ScAu2 (I4/mmm): calculated and measured properties

### Lattice constant a
| source | value | notes |
|---|---|---|
| lab | 3.508 Å | MoSi2 type |
| PBE0 | 3.525 Å | calculated |
| LDA | 3.477 Å | calculated |
| GGA-PBEsol | 3.508 Å | calculated |
| SCAN | 3.516 Å | calculated |
| HSE | 3.529 Å | calculated |
| B3LYP | 3.602 Å | calculated |
| r²SCAN | 3.542 Å | calculated |
| PBE+D3 | 3.512 Å | calculated |
| GGA-PBE | 3.567 Å | calculated |
| optB86b-vdW | 3.533 Å | calculated |
| LAK | 3.599 Å | calculated |
| optB88-vdW | 3.562 Å | calculated |
| vdW-DF2 | 3.686 Å | calculated |
| BLYP | 3.651 Å | calculated |